Computed values

CaC2As2 (P-1); r2SCAN; largest atomic moment: 0.20 μB; magnetisation: 0.00 T; size of the spin polarisation at Fermi level: 0.00 %; lead of parallel spins over the best other order: -9 meV per magnetic atom
CuMgOF2 (P63/mmc); r2SCAN (remark: the magnetic order is undecided); largest atomic moment: 0.14 μB; magnetisation: 0.04 T; size of the spin polarisation at Fermi level: 43 %; lead of parallel spins over the best other order: 3 meV per magnetic atom
Co3Rh5 (P63/mmc); r2SCAN (remark: the magnetic order is undecided); largest atomic moment: 2.09 μB; magnetisation: 0.75 T; size of the spin polarisation at Fermi level: 20 %; lead of parallel spins over the best other order: 1 meV per magnetic atom
CrZn3P4 (P-1); r2SCAN+rVV10; largest atomic moment: 3.16 μB; magnetisation: 0.00 T; size of the spin polarisation at Fermi level: 0.00 %; lead of parallel spins over the best other order: -63.6 meV per magnetic atom
Li11Cr3Ti4O18 (C2/m); r2SCAN+U (remark: the magnetic order is undecided); largest atomic moment: 2.43 μB; magnetisation: 0.11 T; lead of parallel spins over the best other order: -38 meV per magnetic atom
CoNiIr2 (I-4m2); r2SCAN; largest atomic moment: 1.89 μB; magnetisation: 0.00 T; size of the spin polarisation at Fermi level: 0.00 %; lead of parallel spins over the best other order: -65 meV per magnetic atom
Hf2Zr2Mn6InGa (P-3m1); r2SCAN; largest atomic moment: 3.51 μB; lead of parallel spins over the best other order: -22 meV per magnetic atom
Ti2Nb6O11 (C2/m); r2SCAN+U; largest atomic moment: 0.64 μB; magnetisation: 0.00 T; lead of parallel spins over the best other order: -91.4 meV per magnetic atom
SrNdCo3 (Cmc21); r2SCAN (remark: 4f moments left out); largest atomic moment: 1.66 μB; magnetisation: 0.00 T; size of the spin polarisation at Fermi level: 0.00 %; lead of parallel spins over the best other order: -40.2 meV per magnetic atom
PaMn2GaSn (I4mm); r2SCAN; largest atomic moment: 3.73 μB; magnetisation: 0.11 T; size of the spin polarisation at Fermi level: 39 %; lead of parallel spins over the best other order: -17 meV per magnetic atom
Ce2Cl4F (Ama2); r2SCAN+U; largest atomic moment: 1.12 μB; magnetisation: 0.00 T
LaCr3As3 (C2/c); r2SCAN+rVV10; largest atomic moment: 3.09 μB; magnetisation: 0.00 T; size of the spin polarisation at Fermi level: 0.00 %
Au2ScRuO6 (Imma); r2SCAN+rVV10; largest atomic moment: 1.04 μB; magnetisation: 0.00 T; size of the spin polarisation at Fermi level: 0.00 %; lead of parallel spins over the best other order: -5 meV per magnetic atom
CrNi2Ga2 (Cmmm); r2SCAN (remark: the magnetic order is undecided); largest atomic moment: 2.85 μB; magnetisation: 0.06 T; size of the spin polarisation at Fermi level: 1 %
VCrC (P4/nmm); r2SCAN; largest atomic moment: 1.68 μB; magnetisation: 0.00 T; size of the spin polarisation at Fermi level: 0.00 %; lead of parallel spins over the best other order: -125 meV per magnetic atom
Sr3NiPd8 (R3m); r2SCAN (remark: the magnetic order is undecided); largest atomic moment: 1.00 μB; magnetisation: 0.08 T; size of the spin polarisation at Fermi level: 41 %; lead of parallel spins over the best other order: -1 meV per magnetic atom